Computed values

SrGe2I6 (C2/m), sheet, 1 layer by rev-vdW-DF2 => valence band maximum below the vacuum level 6.35 eV
monoclinic Mo2 S5 Se1 Ti1 (No. 8), sheet, 1 ML by HSE06+D3(BJ) (remark: doubtful: this k-mesh is coarse for a metal) => valence band maximum below the vacuum level 6.39 eV
triclinic KBr3 (potassium tribromide) (No. 2), (001) face, t_film = 14.0 Å by DFT-HSE06 => valence band maximum below the vacuum level 6.93 eV
monoclinic As1 Cd1 P1 Si1(010) (No. 9), t_film = 12.2 Å by r²SCAN+D3(BJ) => valence band maximum below the vacuum level 5.48 eV